First-principles data

compound  space group  system  method  lowest optical phonon at the zone centre (negative if imaginary) [cm⁻¹]
TaCoNiCu  Pmmm  on the lattice of TaRuNiCu  DFT (r2SCAN)  112.1
rhombohedral RbK₄AuSb₂  No. 166  -  DFT (r2SCAN)  37.80